{"formula": "Zr3HfCr2N6", "sg": "P-62m", "xc": "GGA-PBE", "remark": "doubtful: it includes the strain energy of another functional's geometry", "energy of mixing ΔE_mix (reference states: ZrHfN2 and ZrCrN2, both in space group P-6m2) [meV per atom]": 2.261}